Simulation summary

Within N12, Al2Rh4FeMg (P4/mmm, no. 123) is found to have a total magnetic moment per atom of 0.5 μB per atom.
Within GAM, Si13C (Imm2) (remark: doubtful: the gap is so narrow that the bands may be inverted) is found to have an electron effective mass m* of 0.38 m0.
AuRu2Y3 (P4/mmm, no. 123) was studied in PBEsol+SOC, where its N(E) within ~0.2 eV of E_F equals 0.510 states/eV per atom.
Within DFT-r2SCAN, Pb2BaTl2Te4 (C2/m, no. 12) (remark: doubtful: it includes the strain energy of another functional's geometry) is found to have a formation energy per atom of -0.7 eV per atom.
Within MACE-MPA-0 (machine-learned potential), Pb3Mg2Se5 (R-3m) (+2% biaxial strain in the (11-20) plane, other dimensions held) is found to have an energy relative to the unstrained structure of 7.204 meV per atom and a mean in-plane normal stress in the tension-positive convention of 2.084 GPa.
GaZn3Y3La (R-3m, no. 166) (R-3m ordering, 50% unlike pairs) was studied in DFT-PBEsol, where its formation energy per atom equals -0.4 eV per atom.
Ru3LiC (Pm-3m, no. 221) (with the lattice vectors of LiFe3C) was studied in SevenNet-l3i5 (machine-learned potential), where its v_L (polycrystal) equals 9.220 km/s, its polycrystalline transverse sound velocity equals 3.959 km/s and its Debye temperature from elastic constants equals 604.0 K.
Within SevenNet-l3i5+D3(BJ) (machine-learned potential), CBr2OS (P21/c) (remark: doubtful: it relaxed to a cell whose proportions differ from the given one's by over 8%) is found to have a formation energy per atom of -0.4 eV per atom.
Mn4C (Pm-3m, no. 221) was studied in SevenNet-l3i5 (machine-learned potential), where its bulk modulus K equals 88 GPa.
Within DFT-r2SCAN, cubic lead scandium niobate is found to have a formation energy per atom of -2.5 eV per atom.
Within LDA (VWN), CoZrLiSi (F-43m, no. 216) (remark: doubtful) is found to have a direction-averaged hole mass m_h (harmonic mean) of 1.254 m0.
Within optB88-vdW, BaCaPH (P63mc) is found to have a formation energy per atom of -1.1 eV per atom.